r2SCAN meta-GGA run on tetragonal CaCoN (No. 131), (101)-oriented surface, a half-occupied layer of Co termination above Ca, from the bulk band edges finished: electron affinity (EA) = 2.4 eV
HSE06 hybrid DFT run on orthorhombic FeGaO3 (Pna21), (010) surface, ending in O over half a plane of O and Fe, from the bulk band edges finished: electron affinity (EA) = 4.5 eV
r2SCAN meta-GGA run on trigonal gadolinium trihydride, (10-10)-oriented surface, GdH3 termination above H, from the bulk band edges finished: electron affinity (EA) = 2.4 eV
r2SCAN meta-GGA run on tetragonal BaNd2PtO5 (No. 127), (101)-oriented surface, Nd termination above 2 O, from the bulk band edges (remark: 4f levels left out) finished: electron affinity (EA) = 1.3 eV
HSE06 hybrid DFT run on triclinic WO3 (P-1), (100) surface, ending in half a plane of O over O and W, from the bulk band edges finished: electron affinity (EA) = 5.9 eV; vs observed: WO3 (P21/c): electron affinity 6.4 eV
r2SCAN meta-GGA run on ZrPN3 (C2/c), (110) surface, ending in N over Zr, from the bulk band edges finished: electron affinity (EA) = 3.5 eV
r2SCAN meta-GGA run on monoclinic SrGe(PO4)2 (No. 12), (100)-oriented surface, O termination above O and P, from the bulk band edges finished: electron affinity (EA) = 4.3 eV
r²SCAN+U run on SrMgCoF6 (P-31c), (10-11) surface, ending in F (out of SrF2) over Co and F, from the bulk band edges finished: electron affinity (EA) = 2.6 eV